Calculated properties

Crystal & Space group & System & Theory & Remark & Result \\
\hline
rhombohedral Zn2MnF6 & R3, rhombohedral & - & r2SCAN+U and HSE06 & - & frequency of the strongest IR mode 345 cm-1; intensity of the strongest IR band 569 km/mol; total intensity of the IR-active modes 2028 km/mol; highest polar LO phonon frequency 502 cm-1 \\
La4MnSi3O13 & P63 & - & r2SCAN+U & - & rms vibrational amplitude of oxygen in the c direction at 298 K 0.092 angstrom; √⟨u_⊥c²⟩ of O at 298 K 0.092 angstrom \\
monoclinic K3AlO3 & C2/m, monoclinic & p-type carriers & HSE06 + SOC & The holes are so heavy that they may hop rather than move in bands, which the calculation assumes & 300 K Seebeck coefficient when doped to 1e+18 carriers per cubic centimeter 783 uV/K; 300 K Seebeck coefficient when doped to 1e+19 carriers per cubic centimeter 584 uV/K; 300 K Seebeck coefficient when doped to 1e+20 carriers per cubic centimeter 387 uV/K; 300 K Seebeck coefficient when doped to 1e+21 carriers per cubic centimeter 194 uV/K \\
monoclinic NaSmCoWO6 & P21, monoclinic & at 600 kelvin & r2SCAN+U & - & lattice thermal conductivity κL 2.1 W/mK; phonon thermal conductivity of the isotopically pure crystal 2.1 W/mK; lattice thermal conductivity at a crystallite size of 100 nm 1.8 W/mK; lattice thermal diffusivity 0.65 mm²/s; isochoric heat capacity per unit volume 3.29 MJ/(m³ K); heat-capacity-weighted mean anharmonic linewidth relative to frequency (%) 6.0 \\
triclinic CeHf7O16 & P-1, triclinic & - & r²SCAN & - & average phonon frequency of the Ce atoms 183 cm-1; average phonon frequency of the Hf atoms 164 cm-1; average phonon frequency of the O atoms 449 cm-1 \\
rhombohedral Lu2CCl2 & R-3m, rhombohedral & at 600 kelvin & r2SCAN+rVV10 & - & median mean free path of heat carriers 25 nm; median vg (heat carriers) 2.4 km s⁻¹; median lifetime of heat-carrying phonons 7.4 ps \\
trigonal YCuSeS & P3m1, trigonal & negative charge carriers (e⁻) & HSE06 + SOC & - & 300 K Seebeck coefficient when doped to 1e+18 carriers per cubic centimeter -680 uV/K; 300 K Seebeck coefficient when doped to 1e+19 carriers per cubic centimeter -482 uV/K; 300 K Seebeck coefficient when doped to 1e+20 carriers per cubic centimeter -285 uV/K; 300 K Seebeck coefficient when doped to 1e+21 carriers per cubic centimeter -100 uV/K \\
rhombohedral Y3MoO6 & R-3, rhombohedral & at 600 kelvin & r2SCAN+U & - & size of cubic forces relative to harmonic forces in per cent for classical thermal motion 21; percentage contribution of four-phonon processes to the scattering of heat-carrying phonons 5; 100 × κC/(κP + κC) 9 \\
rhombohedral Ba3Ta2O8 & R-3m, rhombohedral & - & r²SCAN & - & shortest Ta–O bond length 1.84 angstrom; shortest Ba–O bond length 2.57 angstrom \\
monoclinic CaGa4O7 & C2/c, monoclinic & p-type carriers & HSE06 + SOC & - & 900 K Seebeck coefficient when doped to 1e+18 carriers per cubic centimeter 738 uV/K; 900 K Seebeck coefficient when doped to 1e+19 carriers per cubic centimeter 540 uV/K; 900 K Seebeck coefficient when doped to 1e+20 carriers per cubic centimeter 340 uV/K; 900 K Seebeck coefficient when doped to 1e+21 carriers per cubic centimeter 134 uV/K \\
trigonal Sr2Zn2O2SeS & P3m1, trigonal & negative charge carriers (e⁻) & r2SCAN + SOC & - & maximum PF/τ at 300 K 2.4 ×10¹⁰ W/(m K² s); maximum PF/τ at 600 K 6.7 ×10¹⁰ W/(m K² s); maximum PF/τ at 900 K 11 ×10¹⁰ W/(m K² s) \\
orthorhombic LiSrSb & Pnma, orthorhombic & negative charge carriers (e⁻) & HSE06 + SOC & - & maximum PF/τ at 300 K 9.5 ×10¹⁰ W/(m K² s); maximum PF/τ at 600 K 29 ×10¹⁰ W/(m K² s); maximum PF/τ at 900 K 50 ×10¹⁰ W/(m K² s) \\
monoclinic BaCr4S7 & P21/c, monoclinic & at 300 kelvin & r²SCAN & - & lattice thermal conductivity κL 1.5 W/mK; phonon thermal conductivity of the isotopically pure crystal 1.5 W/mK; lattice thermal conductivity at a crystallite size of 100 nm 1.3 W/mK; lattice thermal diffusivity 0.78 mm²/s; isochoric heat capacity per unit volume 1.92 MJ/(m³ K); heat-capacity-weighted mean anharmonic linewidth relative to frequency (%) 2.3 \\
LaZnSn & P63/mmc & - & r²SCAN & - & electron-phonon coupling strength 0.11; relative contribution of the three lowest phonon branches to λ 13 %; Tc 0.00 K; Tc (anisotropic) 0.00 K; electronic heat capacity coefficient renormalised by electron-phonon coupling 1.2 mJ/(K² mol of formula units); density of states at the Fermi level for both spins 0.15 per eV per atom \\
tetragonal MgHfWO6 & P42nm, tetragonal & at 600 kelvin & r²SCAN & - & κL along a in a single 100 nm grain 2.6 W/mK; κL along b in a single 100 nm grain 2.6 W/mK; κL along c in a single 100 nm grain 2.3 W/mK \\
tetragonal TiTaO4 & I41md, tetragonal & - & r2SCAN+U & - & E above hull 0.0 meV/atom; ρ_calc 7.09 g cm⁻³; SOC-corrected formation energy -3.236 eV atom⁻¹ \\